{"formula": "otherwise hydrogen-terminated Si(001) 2x1 surface", "case": "reaction SiH3* + H* → SiH2* + H2(g) (elimination from an adsorbed fragment; the group's H leaves with the other site's H) at the two atoms of one dimer (Si-SiH3 and Si-H), 2.36 nm² cell", "xc": "RPBE//r2SCAN+rVV10", "remark": "not checked against measurements; the path's product lies well above the lowest", "E_a,rev (from adsorbed products) [eV]": 0.09}